Crystal  Case  Method  Remark  Result
α-cristobalite SiO2(101) with 4.9 single silanols per nm²  band of the Si-O stretch of OH bonded to Si (mixed with the bend of OH bonded to Si; motion of the slab's own bonds; 8 modes per cell) at the reacting site before the step In-O-H* + HfCl4 → In-O-HfCl3* + HCl (earlier: InMe3 binds at O-H and loses Me as CH4, then H2O replaces the grafted group's Me with OH, releasing CH4 (twice)), 1.6 nm² cell  DFT-PBEsol  not checked against measurements  surface-normal component of the infrared intensity per cell 410 km/mol
otherwise H-saturated Si(110) surface  band of the Si-H stretch of SiH bonded to three Si (the lower in wavenumber of 2 such; one mode per cell) at the reacting site after the step GaCl3(g) → GaCl2* + Cl* (at two bonded surface atoms (bare Si and bare Si)), cell covering 1.3 square nanometres  DFT-PBEsol  not checked against measurements; the product may have lower forms; rough, from few k-points  in-plane IR intensity per cell (x + y) 130 km/mol
β-Si3N4(0001) covered with NH2 (6.0 nm⁻²) and NH (6.0 nm⁻²)  band of the antisymmetric Si-N stretch of NH2 bonded to two Si (one mode per cell) at the reacting site after the step N-H* + MoF6 → N-MoF5* + HF, cell covering 1.5 square nanometres  r2SCAN+rVV10  not checked against measurements; other bonds also changed, which the equation doesn't show; the product may have lower forms; less sure, as it couples to atoms that were held  surface-normal component of the infrared intensity per cell 3.1 km/mol
bare a-InGaZnO4 (amorphous InGaZnO4) surface  band of the symmetric C-H stretch of CH3 bonded to Ga (one mode per cell) at the reacting site after the step AlMe2* → AlMe* + Me* (earlier: AlMe3 monomer dissociates at its bond to Me), cell covering 1.2 square nanometres  rev-vdW-DF2  not checked against measurements; one small patch, and a learned potential made the glass; the product may have lower forms  surface-normal component of the infrared intensity per cell 1.2 km/mol
H/Ge(001)-(2×1) (fully covered apart from the reacting sites)  band of the antisymmetric Ge-H stretch of GeH3 bonded to Ge (4 modes per cell) at the reacting site after the step Ge2H6(g) → GeH3* + GeH3* (at the two atoms of one dimer (bare Ge and bare Ge)), cell covering 2.6 square nanometres  r2SCAN+rVV10  not checked against measurements; the product may have lower forms  surface-normal component of the infrared intensity per cell 18 km/mol
bare AlN(10-10)  band of the antisymmetric Al-N stretch of N bonded to three Al and Hf (the 2nd highest in wavenumber of 3 such; one mode per cell) at the reacting site after the step Hf(NMe2)4 → Hf(NMe2)3* + NMe2*, 0.9 nm² cell  HSE06-D3(BJ)  not checked against measurements; this method's intensities are noisy here, and weak ones by twofold or more; the product may have lower forms  surface-normal component of the infrared intensity per cell 38 km/mol
bare Ru(0001) surface  band of the rock of CH3 bonded to C (mixed with the skeletal bend at N bonded to two C and Ru; the 5th highest in wavenumber of 5 such; one mode per cell) at the reacting site after the step SiH3(NiPr2) → SiH3* + NiPr2*, cell covering 1.0 square nanometres  rev-vdW-DF2  not checked against measurements; the product may have lower forms  surface-normal component of the infrared intensity per cell 0.0 km/mol
bare Mo(110) surface  band of the antisymmetric C-H stretch of CH3 bonded to Ga and Mo (one mode per cell) at the reacting site after the step GaMe3 → GaMe2* + Me*, cell covering 1.1 square nanometres  DFT-PBEsol  not checked against measurements; the product may have lower forms  surface-normal component of the infrared intensity per cell 0.1 km/mol
OH-terminated α-Al2O3(0001) with 15.3 bridging OH nm⁻²  band of the rock of CH2 bonded to C and Ru (mixed with the twist of CH2 bonded to C and Ru; rock of CH3 bonded to C; the highest in wavenumber of 3 such; one mode per cell) at the reacting site after the step Ru(dmbd)(CO)3 → Ru(dmbd)(CO)2* + CO (dmbd = 2,3-dimethylbutadiene), cell covering 1.4 square nanometres  DFT-PBEsol  not checked against measurements; the product may have lower forms  surface-normal component of the infrared intensity per cell 0.0 km/mol
amorphous HfO2 surface model (OH coverage = 6.7 nm⁻²)  band of the Hf-O stretch of OH bonded to two Hf (mixed with the Hf-Cl stretch of Cl bonded to Hf; the lower in wavenumber of 2 such; one mode per cell) at the reacting site after the step O-HfCl3* + H2O → O-HfCl2(OH)* + HCl (earlier: HfCl4 binds at O-H and loses Cl as HCl), cell covering 1.2 square nanometres  DFT-PBEsol  not checked against measurements; one small patch, and a learned potential made the glass; the product may have lower forms; less sure, as it couples to atoms that were held  surface-normal component of the infrared intensity per cell 2.8 km/mol
sphalerite-type ZnS(110) with a 2:1 mix of molecular and dissociated (SH + H) H2S, totaling one molecule per surface Zn  band of the S-H stretch of hydrogen-bonded SH2 bonded to Zn (the higher in wavenumber of 2 such; one mode per cell), cell covering 1.2 square nanometres  DFT-PBEsol  not checked against measurements  surface-normal component of the infrared intensity per cell 38 km/mol
GaAs(110) passivated with one OH group on every outermost Ga and one H atom on every outermost As  band of the Ga-O stretch of OH bonded to Ga (5 modes per cell) at the reacting site before the step O-H* + MoO2Cl2 → O-MoO2Cl* + HCl, cell covering 1.4 square nanometres  DFT-PBEsol  not checked against measurements  surface-normal component of the infrared intensity per cell 79 km/mol
bare Ir(111) surface  band of the Al-Cl stretch of Cl bonded to Al and Ir (one mode per cell) at the reacting site after the step AlCl3 → AlCl2* + Cl*, cell covering 1.0 square nanometres  DFT-PBEsol  not checked against measurements; the product may have lower forms  surface-normal component of the infrared intensity per cell 4.7 km/mol
clean GaN(10-10) slab  band of the antisymmetric N-C stretch of CH3 bonded to N (mixed with the rock of CH3 bonded to N; the lower in wavenumber of 2 such; 3 modes per cell) at the reacting site after the step Hf(NMe2)4 → Hf(NMe2)3* + NMe2*, cell covering 1.0 square nanometres  DFT-PBEsol  not checked against measurements; the product may have lower forms  surface-normal component of the infrared intensity per cell 0.1 km/mol
hydroxylated MgO(111), with 13.1 bridging OH per nm²  band of the antisymmetric C-H stretch of CH3 bonded to N (3 modes per cell) at the reacting site after the step O-H* + Hf(NMe2)4 → O-Hf(NMe2)3* + HNMe2, 0.9 nm² cell  r2SCAN+rVV10  not checked against measurements; the product may have lower forms  surface-normal component of the infrared intensity per cell 5.3 km/mol
4H-SiC(0001) slab with one OH adsorbed on every first-layer Si atom  band of the antisymmetric Mo-O stretch of O bonded to Mo (mixed with the Si-O stretch of O bonded to Mo and Si; one mode per cell) at the reacting site after the step O-H* + MoO2Cl2 → O-MoO2Cl* + HCl, cell covering 1.0 square nanometres  r2SCAN+rVV10  not checked against measurements; an idealized termination; the product may have lower forms  surface-normal component of the infrared intensity per cell 100 km/mol
bare La2O3(0001) in its hexagonal phase  band of the antisymmetric N-C stretch of CH3 bonded to N (mixed with the rock of CH3 bonded to N; one mode per cell) at the reacting site after the step SiMe3(NMe2) → SiMe3* + NMe2*, cell covering 1.2 square nanometres  DFT-PBEsol  not checked against measurements; the product may have lower forms; rough, from few k-points  in-plane IR intensity per cell (x + y) 120 km/mol
bare W(110) surface  band of the skeletal bend at C bonded to Mo and O (mixed with the skeletal bend at Mo bonded to five C and four W; 4 modes per cell) at the reacting site after the step Mo(CO)6 → Mo(CO)5* + CO*, cell covering 1.1 square nanometres  rev-vdW-DF2  not checked against measurements; the product may have lower forms  surface-normal component of the infrared intensity per cell 19 km/mol